At the r²SCAN level, Ir6Zr3Si5 (Pmmn) shows an occupation n_4d per Zr atom of 3.0, an occupied Zr 4d band centre relative to E_F of -2.86 eV, an occupation n_5d per Ir atom of 8.1, an occupied Ir 5d band centre relative to E_F of -3.81 eV, an occupation n_3p per Si atom of 2.8 and an occupied Si 3p band centre relative to E_F of -4.62 eV.